DFT results

DFT (r2SCAN) gives Al2ZrTe4Cl2 in P-3m1 (element: Te) a mean screening shift of the Te 3d5/2 core level of 0.89 eV.